CH2CH adsorbed on the Rh(100) surface
functional: rev-vdW-DF2
shortest C-Rh distance (adsorbate C, surface Rh): 2.04 Å
shortest H-Rh distance (adsorbate H, surface Rh): 1.81 Å
longest C–H bond in the adsorbed species: 1.20 Å
C–C bond length in the adsorbate: 1.46 Å